{"formula": "reaction MoH(EtCp)* → MoH* + (EtCp)* on Mo(110)", "xc": "harmonic transition-state theory on r2SCAN+rVV10//rev-vdW-DF2", "remark": "the same calculation in rev-vdW-DF2 missed its lab check on barriers; the saddle has no imaginary mode on a rigid slab", "log10 of the forward rate constant in s⁻¹ (200 °C)": 7.4, "log10 of the forward rate constant in s⁻¹ (300 °C)": 8.4, "log10 of the forward rate constant in s⁻¹ (400 °C)": 9.1, "log10 of the backward rate constant in s⁻¹ (300 °C, per site at unit coverages)": 10.1}
{"formula": "C–C bond cleavage in C2* to give 2 C* on Ir(211)", "xc": "harmonic transition-state theory on r2SCAN+rVV10//rev-vdW-DF2", "remark": "the same calculation in rev-vdW-DF2 missed its lab check on barriers", "log10 of the forward rate constant in s⁻¹ (200 °C)": -2.6, "log10 of the forward rate constant in s⁻¹ (300 °C)": 0.1, "log10 of the forward rate constant in s⁻¹ (400 °C)": 2.1, "log10 of the backward rate constant in s⁻¹ (300 °C, per site at unit coverages)": 0.1}
{"formula": "reaction dmap* → CH3CHCH2N(CH3)CH3* + O* on Al-terminated θ-CuAl2(001)", "case": "dmap: 1-dimethylamino-2-propoxide", "xc": "harmonic transition-state theory on RPBE//rev-vdW-DF2", "remark": "a structure isn't fully relaxed", "log10 of the forward rate constant in s⁻¹ (200 °C)": 3.8, "log10 of the forward rate constant in s⁻¹ (300 °C)": 5.5, "log10 of the forward rate constant in s⁻¹ (400 °C)": 6.8, "log10 of the backward rate constant in s⁻¹ (300 °C, per site at unit coverages)": -7.1}
{"formula": "reaction Ti(NH3)* → Ti* + NH3* on N/Ti-terminated TiN(100)", "xc": "harmonic transition-state theory on optB88-vdW//rev-vdW-DF2", "remark": "the same calculation in rev-vdW-DF2 missed its lab check on barriers", "log10 of the forward rate constant in s⁻¹ (200 °C)": 6.6, "log10 of the forward rate constant in s⁻¹ (300 °C)": 7.6, "log10 of the forward rate constant in s⁻¹ (400 °C)": 8.3, "log10 of the backward rate constant in s⁻¹ (300 °C, per site at unit coverages)": 10.2}
{"formula": "the reaction SiF3* → SiF2* + F* on Ru/Si-terminated CsCl-type RuSi(110)", "xc": "harmonic transition-state theory on optB88-vdW//rev-vdW-DF2", "remark": "the same calculation in rev-vdW-DF2 missed its lab check on barriers", "log10 of the forward rate constant in s⁻¹ (200 °C)": 4.2, "log10 of the forward rate constant in s⁻¹ (300 °C)": 5.7, "log10 of the forward rate constant in s⁻¹ (400 °C)": 6.7, "log10 of the backward rate constant in s⁻¹ (300 °C, per site at unit coverages)": 10.4}
{"formula": "the reaction AlH(N(CH3)2)* → Al(N(CH3)2)* + H* on Al/Ni-terminated NiAl(110)", "xc": "harmonic transition-state theory on r2SCAN+rVV10//rev-vdW-DF2", "remark": "the same calculation in rev-vdW-DF2 missed its lab check on barriers", "log10 of the forward rate constant in s⁻¹ (200 °C)": 12.3, "log10 of the forward rate constant in s⁻¹ (300 °C)": 12.7, "log10 of the forward rate constant in s⁻¹ (400 °C)": 12.9, "log10 of the backward rate constant in s⁻¹ (300 °C, per site at unit coverages)": 10.9}
{"formula": "loss of one H atom from adsorbed Ti(CH3) to the surface, forming Ti(CH2)* and H*, on Al-terminated Al3Ti(110)", "xc": "harmonic transition-state theory on optB88-vdW//rev-vdW-DF2", "remark": "the same calculation in rev-vdW-DF2 missed its lab check on barriers; the barrier may be too low, as DFT didn't follow the whole path", "log10 of the forward rate constant in s⁻¹ (200 °C)": 5.4, "log10 of the forward rate constant in s⁻¹ (300 °C)": 6.7, "log10 of the forward rate constant in s⁻¹ (400 °C)": 7.6}
{"formula": "dissociation of adsorbed AlFI into adsorbed AlF and I on the Al/Co-terminated CoAl(110) surface", "xc": "harmonic transition-state theory on optB88-vdW//rev-vdW-DF2", "remark": "the same calculation in rev-vdW-DF2 missed its lab check on barriers; a bond is so stretched that an adsorbate may be little more than its pieces", "log10 of the forward rate constant in s⁻¹ (200 °C)": 10.8, "log10 of the forward rate constant in s⁻¹ (300 °C)": 11.2, "log10 of the forward rate constant in s⁻¹ (400 °C)": 11.4}
{"formula": "reaction Ni(tmeda)Cl2* + SiH3* → Ni(tmeda)Cl* + SiH3Cl* on Ni-terminated δ-Ni2Si(100) (axes b < a < c)", "case": "tmeda: tetramethylethylenediamine", "xc": "harmonic transition-state theory on optB88-vdW//rev-vdW-DF2", "remark": "the same calculation in rev-vdW-DF2 missed its lab check on barriers", "log10 of the forward rate constant in s⁻¹ (200 °C, per site at unit coverages)": 1.4, "log10 of the forward rate constant in s⁻¹ (300 °C, per site at unit coverages)": 3.6, "log10 of the forward rate constant in s⁻¹ (400 °C, per site at unit coverages)": 5.1, "log10 of the backward rate constant in s⁻¹ (300 °C, per site at unit coverages)": -3.5}
{"formula": "reaction AlH2(N(CH3)3)* → AlH(N(CH3)3)* + H* on Al-terminated γ-TiAl(110)", "xc": "harmonic transition-state theory on optB88-vdW//rev-vdW-DF2", "remark": "the same calculation in rev-vdW-DF2 missed its lab check on barriers", "log10 of the forward rate constant in s⁻¹ (200 °C)": 10.9, "log10 of the forward rate constant in s⁻¹ (300 °C)": 11.2, "log10 of the forward rate constant in s⁻¹ (400 °C)": 11.5, "log10 of the backward rate constant in s⁻¹ (300 °C, per site at unit coverages)": 9.2}
{"formula": "CH3CH(CH2)NC(CH2)NC(CH3)CH3(ads) → CH3CH(CH2)NC(CH2)N(ads) + CH3CCH3(ads) on mixed-terminated (Ni/Si) NiSi(111)", "xc": "harmonic transition-state theory on optB88-vdW//rev-vdW-DF2", "remark": "the same calculation in rev-vdW-DF2 missed its lab check on barriers; the surface itself rearranges", "log10 of the forward rate constant in s⁻¹ (200 °C)": 7.7, "log10 of the forward rate constant in s⁻¹ (300 °C)": 9.1, "log10 of the forward rate constant in s⁻¹ (400 °C)": 10.0}
{"formula": "Si2H6(ad) + F(ad) → SiH3SiH2(ad) + HF(ad) on TiSi2(021) (C49 phase, Si termination, a < c < b)", "xc": "harmonic transition-state theory on RPBE//rev-vdW-DF2", "remark": "a lower path, on which other bonds change too, may exist", "log10 of the forward rate constant in s⁻¹ (200 °C, per site at unit coverages)": -0.2, "log10 of the forward rate constant in s⁻¹ (300 °C, per site at unit coverages)": 2.1, "log10 of the forward rate constant in s⁻¹ (400 °C, per site at unit coverages)": 3.7, "log10 of the backward rate constant in s⁻¹ (300 °C, per site at unit coverages)": 5.2}